Calculated properties

r2SCAN gives Ga2O3 in C2/m, No. 12 (β-gallia structure, lattice parameters b < c < a, monoclinic angle 104°, uniaxially strained normal to the (001) plane, laterally clamped) (remark: not checked against measurements; in r2SCAN an instability sets in before the peak) an ideal strength with lateral strains fixed at zero (first peak in true stress) of 29.7 GPa, an ε_eng at peak tensile stress of 11.2 % and an ideal strength normalized by the longitudinal modulus of 0.083.
PBEsol gives CoSi2 in Fm-3m, No. 225 (fluorite-type structure, in uniaxial strain normal to (110), lateral lattice held) (remark: not checked against measurements; in r2SCAN an instability sets in before the peak) an ideal strength with lateral strains fixed at zero (first peak in true stress) of 32.5 GPa and an ε_eng at peak tensile stress of 24 %.
RPBE gives LiNbO3 in R3c (LiNbO3-type structure, in uniaxial strain normal to (0001), lateral lattice held) (remark: not checked against measurements; in r2SCAN an instability sets in before the peak) an ideal strength with lateral strains fixed at zero (first peak in true stress) of 16.7 GPa and an ε_eng at peak tensile stress of 13.5 %.
RPBE gives Ir in Fm-3m, No. 225 (uniaxial strain εzz, z ⊥ (111), εxx = εyy = εxy = 0) (remark: not checked against measurements; in r2SCAN an instability sets in before the peak) an ideal strength with lateral strains fixed at zero (first peak in true stress) of 46.8 GPa and an ε_eng at peak tensile stress of 18 %.
r2SCAN gives Mo in Im-3m, No. 229 (uniaxial strain εzz, z ⊥ (110), εxx = εyy = εxy = 0) (remark: not checked against measurements; in r2SCAN an instability sets in before the peak) an ideal strength with lateral strains fixed at zero (first peak in true stress) of 46.2 GPa, an ε_eng at peak tensile stress of 27 % and an ideal strength normalized by the longitudinal modulus of 0.108.
RPBE predicts that NTa in P-6m2, No. 187 (WC-type crystal, 1D strain normal to (10-10), transverse cell dimensions held constant) (remark: not checked against measurements) has an ideal strength with lateral strains fixed at zero (first peak in true stress) of 56.7 GPa and an ε_eng at peak tensile stress of 18 %.
RPBE gives Ge in Fd-3m (in uniaxial strain normal to (110), lateral lattice held) (remark: not checked against measurements) an ideal strength with lateral strains fixed at zero (first peak in true stress) of 11.9 GPa and an ε_eng at peak tensile stress of 24 %.
RPBE gives Si2W in I4/mmm, No. 139 (C11b, uniaxial strain ⊥ (100), transverse lattice vectors fixed) (remark: not checked against measurements; in r2SCAN an instability sets in before the peak) an ideal strength with lateral strains fixed at zero (first peak in true stress) of 40.0 GPa and an ε_eng at peak tensile stress of 21 %.